{"formula": "CaScRh", "sg": "P4/nmm", "xc": "r²SCAN", "electric field gradient Vzz at Ca [×10²¹ V/m²]": 0.07, "EFG asymmetry parameter η at the Ca site": 0.00, "absolute value of the nuclear quadrupole coupling constant of calcium [MHz]": 0.073, "maximum calcium nuclear quadrupole resonance (NQR) frequency [MHz]": 0.016, "electric field gradient Vzz at Sc [×10²¹ V/m²]": 0.78, "EFG asymmetry parameter η at the Sc site": 0.00}
{"formula": "TiNi2Pd6", "sg": "C2/m", "xc": "r²SCAN", "electric field gradient Vzz at Ti [×10²¹ V/m²]": -1.43, "EFG asymmetry parameter η at the Ti site": 0.28, "absolute value of the nuclear quadrupole coupling constant of titanium [MHz]": 8.54, "maximum titanium nuclear quadrupole resonance (NQR) frequency [MHz]": 1.82, "electric field gradient Vzz at Ni [×10²¹ V/m²]": -1.83, "EFG asymmetry parameter η at the Ni site": 0.09}
{"formula": "TaRh2", "sg": "I4_1/amd", "xc": "r²SCAN", "electric field gradient Vzz at Ta [×10²¹ V/m²]": 2.86, "EFG asymmetry parameter η at the Ta site": 0.96, "absolute value of the nuclear quadrupole coupling constant of tantalum [MHz]": 219, "maximum tantalum nuclear quadrupole resonance (NQR) frequency [MHz]": 42.2}
{"formula": "KCmTe4", "sg": "P4/nbm", "xc": "r2SCAN+rVV10", "electric field gradient Vzz at K [×10²¹ V/m²]": -0.35, "EFG asymmetry parameter η at the K site": 0.02, "absolute value of the nuclear quadrupole coupling constant of potassium [MHz]": 0.514, "maximum potassium nuclear quadrupole resonance (NQR) frequency [MHz]": 0.257, "electric field gradient Vzz at Te [×10²¹ V/m²]": 71.9, "EFG asymmetry parameter η at the Te site": 0.20}
{"formula": "Sr2AgAuP2", "sg": "P-6m2", "xc": "r²SCAN", "electric field gradient Vzz at Sr [×10²¹ V/m²]": -0.94, "EFG asymmetry parameter η at the Sr site": 0.00, "absolute value of the nuclear quadrupole coupling constant of strontium [MHz]": 6.91, "maximum strontium nuclear quadrupole resonance (NQR) frequency [MHz]": 1.15, "electric field gradient Vzz at Ag [×10²¹ V/m²]": 24.7, "EFG asymmetry parameter η at the Ag site": 0.00}
{"formula": "Y2Pt4Ge3Sb", "sg": "P-4m2", "xc": "r²SCAN", "electric field gradient Vzz at Y [×10²¹ V/m²]": 3.01, "EFG asymmetry parameter η at the Y site": 0.12, "electric field gradient Vzz at Sb [×10²¹ V/m²]": -10.6, "EFG asymmetry parameter η at the Sb site": 0.00, "absolute value of the nuclear quadrupole coupling constant of antimony [MHz]": 139, "maximum antimony nuclear quadrupole resonance (NQR) frequency [MHz]": 41.7}
{"formula": "Ca2PtSn", "sg": "P2_1/m", "xc": "r²SCAN", "electric field gradient Vzz at Sn [×10²¹ V/m²]": 5.15, "EFG asymmetry parameter η at the Sn site": 0.29}
{"formula": "YZrIn2", "sg": "P4/mmm", "xc": "r²SCAN", "electric field gradient Vzz at Y [×10²¹ V/m²]": -0.18, "EFG asymmetry parameter η at the Y site": 0.00, "electric field gradient Vzz at Zr [×10²¹ V/m²]": 4.89, "EFG asymmetry parameter η at the Zr site": 0.00, "absolute value of the nuclear quadrupole coupling constant of zirconium [MHz]": 20.8, "maximum zirconium nuclear quadrupole resonance (NQR) frequency [MHz]": 6.24}